Computed values

(100)-oriented triclinic AuSbS2 surface [P-1], film thickness 10.7 Å / hybrid DFT (HSE06) / electron affinity: 4.01 eV
(10-10)-oriented hexagonal zinc telluride surface [P63mc], film thickness 7.4 Å / DFT (PBEsol) / electron affinity: 3.73 eV [expt.: ZnTe (F-43m): electron affinity 3.5 eV (approximate value)]